DFT results

crystal  system  functional  remark  core-level Hf 4f7/2 binding-energy shift (relative to the substrate's own line) [eV]
clean (001) face of HfO₂ in the monoclinic phase  surface Hf atom (bonded to 6 O, and to F of the adsorbate; 1.2 Å below the adsorbate-free surface's top heavy atom) beside intact adsorbed hexafluorobutadiene, adsorbate coverage of 0.95 per nm²  HSE06 ΔSCF on r2SCAN+rVV10 geometries  its lab check passed, but had no case like this; the surface is metastable, as it has a lower form; at best metastable, as a reacted form is lower; a bond of the surface opens; less sure for a transition metal in a compound  0.29